Simulation summary

Ba<sub>3</sub>GaS<sub>4</sub>Cl in Pnma by r²SCAN and r²SCAN+rVV10 -> high-frequency dielectric constant ε<sub>∞</sub> 4.50, ionic contribution to the dielectric constant 8.19, RI 2.12, birefringence δ 0.052, sub-bandgap reflectance 0.129, clamped-ion polarisability 31.7 Å³ per formula unit
SrNb<sub>2</sub>O<sub>6</sub> in C2/m by DFT (r2SCAN) -> constant-volume specific heat capacity at 298 K 0.462 J/(g K)
MgGaAlTe<sub>2</sub>Se<sub>2</sub> in C2 by r²SCAN+rVV10 (remark: without LO-TO splitting) -> highest-frequency Γ mode without LO–TO splitting 357 1/cm
ordered CdSe<sub>0.25</sub>S<sub>0.75</sub> in R3m, free carriers (electrons) by r²SCAN + SOC -> thermopower S with 1e+18 carriers/cm³ at 600 K -338 μV/K, thermopower S with 1e+19 carriers/cm³ at 600 K -158 μV/K, thermopower S with 1e+20 carriers/cm³ at 600 K -50 μV/K
CsH<sub>2</sub>F<sub>3</sub> in P2<sub>1</sub>2<sub>1</sub>2<sub>1</sub> by DFT (r2SCAN) -> C11 28.1 GPa, C12 12.9 GPa, C13 13.8 GPa, C22 15.0 GPa, C23 4.4 GPa, C33 11.4 GPa
BiTeSe<sub>3</sub> in P2<sub>1</sub>/m, free carriers (electrons) by HSE06 + SOC -> thermopower S with 1e+18 carriers/cm³ at 300 K -1 μV/K, thermopower S with 1e+19 carriers/cm³ at 300 K -1 μV/K, thermopower S with 1e+20 carriers/cm³ at 300 K -1 μV/K, thermopower S with 1e+21 carriers/cm³ at 300 K -4 μV/K
YMoN<sub>3</sub> in C2/c, at 600 K by DFT (r2SCAN) -> lattice thermal conductivity (κ<sub>l</sub>) along [100] 2.7 W/mK, lattice thermal conductivity along [010] 2.3 W/mK, phonon thermal conductivity parallel to c 4.4 W/mK
GaOF in P4<sub>1</sub>2<sub>1</sub>2 by DFT (r2SCAN) -> maximum polar LO phonon wavenumber 818 1/cm
NiSiO<sub>3</sub> in C2/c, at 600 K by r²SCAN+U -> phonon frequency at 50% of cumulative κ<sub>lat</sub> (grain size 100 nm) 111 1/cm, phonon frequency at 90% of cumulative κ<sub>lat</sub> (grain size 100 nm) 497 1/cm
Co20Al3B6 in Fm-3m by DFT (r2SCAN) -> first moment of the normalized cobalt partial phonon density of states 225 1/cm, first moment of the normalized aluminum partial phonon density of states 274 1/cm, first moment of the normalized boron partial phonon density of states 509 1/cm
Th<sub>3</sub>N<sub>4</sub> in R-3m, valence-band holes by r²SCAN + SOC -> highest power factor normalised by the relaxation time at 300 K 13 ×10¹⁰ W/(m K² s), highest power factor normalised by the relaxation time at 600 K 26 ×10¹⁰ W/(m K² s), highest power factor normalised by the relaxation time at 900 K 37 ×10¹⁰ W/(m K² s)
Ti2Pd2InSb in I-42d, at 600 K by DFT (r2SCAN) -> lattice thermal conductivity κ<sub>L</sub> of an individual 100 nm crystallite along the a axis 3.4 W/mK, b-axis lattice thermal conductivity of a single 100 nm grain 3.4 W/mK, lattice thermal conductivity along the c axis within a single 100 nm grain 3.2 W/mK